DFT results

| Crystal | Symmetry | Theory | Result |
|---|---|---|---|
| CaLaY2Te4 | P2/m | r2SCAN+rVV10 | elastic constant (C46) 24.5 GPa |
| FeCo6 | I4/mmm | r²SCAN | interband ε2 (0.5 eV) 53; interband ε2 (0.75 eV) 22; interband ε2 (1 eV) 16; interband ε2 (1.25 eV) 6.6; interband ε2 (1.5 eV) 6.5; interband ε2 (2 eV) 11 |
| pyrochlore manganese pyroantimonate | - | r2SCAN+U shifted to the HSE06 gap | refractive index at long wavelengths 1.95; electronic permittivity 3.78; refractive index at 589 nm 2.00; onset of direct absorption at 1 per μm 3.00 eV; theoretical onset above band gap 1.32 eV; onset of direct absorption at 10 per μm 5.29 eV |
| SrNiTiS₃ (strontium nickel titanium sulfide) | No. 11 | HSE | theoretical least direct gap 1.15 eV |